First-principles data

The reaction PH2(tBu) → PH(tBu)* + H* (PH2(tBu) = (tert-butyl)phosphine) on clean p(2×2)-reconstructed Si(100) surface with asymmetric dimers (1.18 nm² supercell, gas pressure 10 Pa) was studied in transition-state theory on rev-vdW-DF2//r2SCAN+rVV10 (remark: this method missed its lab check on sticking probabilities; a lower path may exist), where its activation energy for reaction out of the adsorbed state from the Arrhenius equation at 250 °C equals 0.40 eV, its lg(k/s⁻¹) for the reaction starting from the adsorbed state, 250 °C equals 9.1, its log k_b (base 10, backward reaction, s⁻¹) at 250 °C equals 5.4 and its log10 of the forward rate per site in s⁻¹ at 250 °C, ignoring the reverse reaction equals 4.4.

Within r2SCAN+rVV10, AlCl3 adsorbed on α-quartz SiO2(0001) with 9.7 F per nm² (coverage 0.70 per nm², intact) is found to have a substrate deformation energy E_def,sub of 0.14 eV, an adsorbate strain energy (distortion/interaction analysis) of 0.13 eV, an interaction energy of the deformed adsorbate and surface of -0.96 eV, an E_ads,nl (nonlocal dispersion part of the adsorption energy) of -0.25 eV, a ZPE change on adsorption of 0.02 eV and a highest harmonic wavenumber of the adsorbate of 593 1/cm.

H abstraction from CH₃CH₂OH* to give CH₃CHOH* and H* on Ru(0001) bearing 1.3 PhEt per nm² (1.59 nm² cell, PhEt: ethylbenzene) was studied in harmonic transition-state theory on rev-vdW-DF2 (remark: this method missed its lab check on clean surfaces' barriers; any barrier to entering the layer is left out), where its log10 γ (reaction probability per gas-phase collision with the surface, no blocking by the layer, 300 °C) equals -3.9.

HCl decomposition (HCl* → Cl* + H*) over O-modified Ir(111) with 5.8 O adatoms per nm² (supercell area of 1.03 nm²) was studied in rev-vdW-DF2 (remark: not checked against measurements; an adsorbed state may be short-lived), where its energy change of the surface reaction, each species adsorbed on its own equals -0.67 eV.

Ba1 Cu2 Ga1 (R-3m, no. 166) (r2SCAN-optimized geometry) was studied in LAK + Boltzmann transport with a constant relaxation time (remark: the same calculation in r2SCAN missed its lab check on Hall coefficients for a constant mean free path; so anisotropic that a polycrystal's value can lie far from the mean), where its ordinary Hall coefficient for B ∥ a and ω_cτ ≪ 1 at 295 K (R_H < 0 for electrons) equals 0.363 ×10⁻¹⁰ m³/C, its weak-field ordinary Hall constant at 295 K for a c-axis field (positive if hole-like) equals 2.48 ×10⁻¹⁰ m³/C and its directionally averaged low-field Hall coefficient R_0 at T = 295 K equals 1.07 ×10⁻¹⁰ m³/C.

A complex of H at an interstitial site and substitutional Be on the Ga site in β-gallium sesquioxide (C2/m, no. 12) (charge 0, at a 4-fold site of Ga, Cs symmetry, atom: the defect's H, with 1 O as neighbours) was studied in r2SCAN, where its single-atom spring constant k_max along the stiffest direction with all other atoms clamped equals 47.1 eV/Å², its on-site force constant along the intermediate principal axis (all other atoms fixed) equals 3.00 eV/Å², its minimum principal value of the onsite force-constant tensor Φ_ii (all other atoms clamped) equals 1.37 eV/Å² and its harmonic zero-point energy difference (H minus D) equals 89 meV.

Within B2GP-PLYP-D3(BJ)//ωB97X-D3(BJ), the gas-phase dissociative ionization e⁻ + GaH2(NEt2) → GaH(NEt2) + H⁺ + 2 e⁻ (remark: not checked against measurements) is found to have a thermodynamic threshold (T = 0 K) of 16.98 eV.

A complex of an O vacancy defect and an O vacancy defect in ferroelectric orthorhombic hafnium(IV) oxide (energetically preferred configuration in each charge state) was studied in HSE06 (remark: its two charges lie on unlike sites or axes; not checked against measurements), where its ε(0/-2) − E_VBM at ΔV/V = -1.5% (hydrostatic) equals 5.217 eV, its ε(0/-2) − E_VBM at ΔV/V = +1.5% (hydrostatic) equals 5.143 eV, its defect level E(0/-2) − E_v, (001) biaxial strain of -2% equals 5.105 eV, its defect level E(0/-2) − E_v, (001) biaxial strain of +2% equals 5.211 eV, its defect level E(0/-2) − E_v, uniaxially stressed along [100] to -1% strain equals 5.131 eV and its defect level E(0/-2) − E_v, uniaxially stressed along [100] to +1% strain equals 5.217 eV.

Within ωB97M-V with measured sublimation enthalpies and rev-vdW-DF2's formation energy of the solid, the reaction Ta(N(CH3)2)5(g) + 2 SiH3N(CH3)2(g) → TaSi2(s) + 2 CH3NCH2(g) + 5 HCN(g) + 13/2 H2(g) + 5 CH4(g) (remark: this method missed its lab check) is found to have a reaction enthalpy at 298 K of 6.45 eV.

The reaction O-H* + CoCp(CO)2 → O-Co(CO)2* + CpH (CoCp(CO)2 = dicarbonyl(cyclopentadienyl)cobalt) on amorphous Al₂O₃ with 7.2×10¹⁴ OH/cm² (1.11 nm² supercell, gas pressure 10 Pa) was studied in transition-state theory on rev-vdW-DF2//r2SCAN+rVV10 (remark: this method missed its lab check on sticking probabilities; includes a surface proton's move; one patch of a glass that a learned potential made; the slab has a lower form), where its log10(r_net / s⁻¹) per site at 150 °C, competing reactions neglected equals -8.8, its log10(r_net / s⁻¹) per site at 250 °C, competing reactions neglected equals -7.3, its log10(r_net / s⁻¹) per site at 350 °C, competing reactions neglected equals -6.3 and its log10(r_net / s⁻¹) per site at 450 °C, competing reactions neglected equals -5.6.

Within LDA, wz-AlN with a cation-site La concentration of 8.33% ((0001)-oriented film at +2% biaxial strain, single Al₄₄La₄N₄₈ special quasirandom structure, monodomain) (remark: not checked against measurements) is found to have a piezoelectric constant e33 of 2.13 C m⁻², a piezoelectric constant e31 of -0.57 C m⁻², a piezoelectric constant e15 of -0.35 C m⁻² and an e31,f of -1.41 C m⁻².

Au3 Ga2 Rb1 (Pnma, no. 62) (r2SCAN-relaxed structure, b < c < a) was studied in LAK + Boltzmann transport with a constant mean free path (remark: the same calculation in r2SCAN missed its lab check; so anisotropic that a polycrystal's value can lie far from the mean), where its single-band carrier concentration at 295 K from the absolute value of the mean R_H equals 1.38 ×10²² cm⁻³ and its Hall mobility per nm of mean free path at 295 K equals 1.44 cm²/(V s).

Within PBEsol, Fe at an interstitial site in B3 aluminium arsenide (neutral defect with 2 unpaired electrons) is found to have a Fe-Al bond length (4 nearest Al atoms) of 2.51 Å, a k_stretch(Fe–Al) for the 4 nearest Al atoms of 2.4 eV/Å², a Fe-As bond length (6 nearest As atoms) of 2.82 Å and a k_stretch(Fe–As) for the 6 nearest As atoms of 0.5 eV/Å².

Within ωB97X-D3(BJ), the activated complex through which IrF₆ and Al(C₂H₅)₃ exchange ligands in the gas phase to form Ir(C₂H₅)F₅ and Al(C₂H₅)₂F (quartet path, step 2 of 2) is found to have a distance between the Al and F atoms that become bonded in the reaction of 1.78 Å and a bond order (Mayer) of the Al–F bond formed on going from reactants to products of 0.66.

PhSH adsorbed on W(110), with half a layer of O in threefold hollows (2×1) (coverage 0.88 per nm², intact) was studied in rev-vdW-DF2, where its shortest interfacial S-W bond, adsorbate S to substrate W equals 2.63 Å.

the gas-phase dissociative ionization e⁻ + SnMeBr → SnMe + Br⁺ + 2 e⁻ was studied in r2SCAN-D4//ωB97X-D3(BJ) (remark: not checked against measurements), where its thermodynamic threshold (T = 0 K) equals 15.32 eV.

Within scalar-relativistic MP2, a neutral Ni atom interacting with a neutral Mo atom in vacuum (most stable electronic state found, E = 0 for the dissociated atoms) (remark: not checked against measurements; far from CCSD(T), as second order isn't enough) is found to have a pair potential V(r) at r = 1.4 Å of 10.43 eV and a pair potential V(r) at r = 1.5 Å of 4.428 eV.

Within HSE06 on r2SCAN geometries, an O atom (bonded to 2 In and 2 Ga; 2.72 Å from the defect) at an O vacancy (charge +2; the missing O was bonded to 2 In and 2 Ga; nearest metals In at 2.1 Å, Ga at 2.4 Å, Ga at 2.5 Å, In at 2.5 Å and Ga at 3.6 Å) in amorphous In-Ga-O with In:Ga = 1:2 (remark: such values missed their lab check; a learned potential made the glass) is found to have a ¹⁷O quadrupole coupling constant (C_Q) of 2.80 MHz.

Within RPBE//PBE0-D3(BJ), the gas-phase reaction SiCl3N(C(CH3)(NCH3))(CH3) → CH3NC(CH3)NCH2 + SiHCl3 (remark: the same calculation in ωB97M-V missed its lab check on main-group barriers) is found to have an activation enthalpy at 298 K (one step) of 227.6 kJ mol⁻¹.

Within optB88-vdW//r2SCAN+rVV10, the reaction MoCl5 → MoCl4* + Cl* at a full inhibitor layer of butylphosphonic acid (bound by BuPO3H2 → PC4H10O3* + H*; 3.8 per nm²), less one molecule per cell, on bare (001) face of TiSi₂ in the C54 structure (Strukturbericht notation) (surface cell area 1.57 nm²) (remark: not checked against measurements; other bonds change too; the slab has a lower form) is found to have an energy of the adsorbed products relative to the separated reactants of -3.33 eV.

Within PBE0-D3(BJ)//ωB97X-D3(BJ), gaseous AsHF (name: fluorohydridoarsenic) (remark: not checked against measurements) is found to have a vertical ionization energy of 9.41 eV, an adiabatic ionization energy of 9.33 eV, a vertical first electron affinity of 1.04 eV, an adiabatic electron affinity (AEA) of 1.15 eV and an anion VDE of 1.23 eV.

The reaction N-[C3H7Cl2Si]* + HfCl4 → N-HfCl3* + [C3H7Cl2Si]Cl at a full inhibitor layer of trichloro(propyl)silane (bound by Si(nPr)Cl3 + H* → SiC3H7Cl2* + HCl; 2.6 per nm²), less one molecule per cell, on amorphous Si₃N₄ with surface densities of 4.3 NH₂ and 4.3 NH per nm² (surface cell area 1.16 nm²) was studied in optB88-vdW//r2SCAN+rVV10 (remark: not checked against measurements; its edge-sharing tetrahedra may be unusually reactive; one patch of a glass that a learned potential made; the slab has a lower form), where its energy of the adsorbed products relative to the separated reactants equals -0.26 eV and its net reaction energy with reactants and products at infinite separation equals 0.65 eV.

Within transition-state theory on r2SCAN+rVV10, the reaction Si-C + H2O → Si-OH + H-C of one molecule with one Si-C bond in hydrogenated amorphous silicon carbonitride (SiCN:H) with 21% H (modelled as Si46N32C26H28) (at one 1.9 Å bond picked as typical, with the attacked Si bonded to 2 N and 2 C, and the leaving C to 2 H and 2 Si at angles of 107°, 110° and 112° to the bond) (remark: not checked against measurements; the glass is a bond-switching model; other bonds change too; this glass's gap and easiest reactions may be those of defects; may be several orders of magnitude too high; includes the molecule's move from another atom, where it may react more easily; no tunnelling or back reaction) is found to have a common logarithm of the rate constant in s⁻¹ at T = 25 °C, given a molecule neighboring the bond of -10.2.

the intermediate (INT) along the aqueous-phase pathway for Si–O bond breaking by the OH⁻ anion in the Si(OH)₃-OSiH₃ cluster model of SiO₂ (3 further explicit waters, etchant at 1 mol/L, associative path; at this point: adduct) was studied in ωB97M-V/SMD//B3LYP-D4, where its Wiberg bond index of the Si–O bond to the leaving group equals 0.54, its IAO net charge q(Si) of the central atom equals 1.86 e and its IAO atomic charge on the departing O atom equals -1.05 e.

Substitutional Cu on the N site in TiN (titanium(III) nitride) (Fm-3m, no. 225) was studied in PBEsol on r2SCAN geometries (remark: not checked against measurements), where its dissolution energy of Cu with bulk Cu and N₂ as reference states equals 6.21 eV.

the surface reaction RhF₃_ads → RhF₂_ads + F_ads on single-crystal Rh(111) was studied in optB88-vdW//rev-vdW-DF2 (remark: the same calculation in rev-vdW-DF2 missed its lab check; the saddle is mainly another motion than the bond's breaking), where its E_a from the adsorbed reactant equals 0.46 eV.

Within r2SCAN, F at an interstitial site in RuAl (ruthenium monoaluminide) (Pm-3m, no. 221) (remark: not checked against measurements) is found to have a defect formation energy relative to the lowest-energy F site at the Ru-rich limit where a native defect becomes spontaneous of 0.92 eV, a defect formation energy relative to the lowest-energy F site at the Al-rich limit where a native defect becomes spontaneous of 1.87 eV and a formation energy relative to the most stable F site, at the midpoint of the chemical potential range of 1.39 eV.

Within harmonic transition-state theory on RPBE//rev-vdW-DF2, the reaction TaCp(CO)* → Ta(Cp)* + CO* on N-terminated ε-TaN(10-11) (remark: an earlier saddle may be higher) is found to have a log10 of the rate constant of the forward reaction in s⁻¹ at 200 °C of 0.4, a log10 of the rate constant of the forward reaction in s⁻¹ at 300 °C of 2.7, a log10 of the rate constant of the forward reaction in s⁻¹ at 400 °C of 4.3 and a log₁₀(k_−1/s⁻¹), reverse step, per site with θ = 1 for each reacting adsorbate, T = 300 °C of 12.1.

Within r2SCAN-D4/SMD//B3LYP-D4, Si–N bond cleavage by H2O, aided by H₂PO₄⁻(aq), in the Si(NH₂)₂(OH)-NHSiH₃ cluster model of silicon nitride (3 additional explicit water molecules, 1 M etchant, associative mechanism) (remark: this method missed its lab check; in ωB97M-V/SMD it lies below a neighboring minimum, so is no barrier from that side) is found to have a relative Gibbs energy of TS4 (hydrogen transfer, 25 °C, separated reactants taken as zero) of -30.6 kJ mol⁻¹.

Within transition-state theory on rev-vdW-DF2//r2SCAN+rVV10, the reaction MoCp2H2 → C10H11Mo* + H* (by C-H scission; MoCp2H2 = bis(cyclopentadienyl)dihydridomolybdenum) at a full inhibitor layer of acetylacetone (enol) (bound by Hacac → C5H7O2* + ½ H2; 3.3 per nm²), less one molecule per cell, on clean Mo(110) (1.54 nm² supercell, gas pressure 10 Pa) (remark: not checked against measurements; assumes that the H is carried off; the top may be a constrained point on the way into the layer; with estimated vibrations) is found to have a log10(r_net / s⁻¹) per site at 150 °C, competing reactions neglected of -14.9, a log10(r_net / s⁻¹) per site at 250 °C, competing reactions neglected of -12.3 and a log10(r_net / s⁻¹) per site at 350 °C, competing reactions neglected of -10.5.

Within B3LYP-D4/C-PCM, the first intermediate (IM1) in the aqueous reaction of the H₂PO₄⁻ ion with Si(NHSiH₃)₂(OH)-NHSiH₃ (silicon nitride cluster model, Si-N cleavage) (3 further explicit waters, etchant at 1 mol/L, associative path; at this point: adduct) is found to have a r(Si–N_leaving) of 1.758 Å.

Within scalar-relativistic PBE0, a neutral Kr atom interacting with a neutral Ru atom in vacuum (b = 0 trajectory on the lowest electronic state found, as a function of relative translational energy) (remark: not checked against measurements) is found to have a minimum approach distance at an energy of 1 eV of 2.322 Å, a minimum approach distance at an energy of 3 eV of 1.976 Å, a minimum approach distance at an energy of 10 eV of 1.688 Å, a minimum approach distance at an energy of 30 eV of 1.423 Å, a minimum approach distance at an energy of 100 eV of 1.142 Å and a minimum approach distance at an energy of 300 eV of 0.901 Å.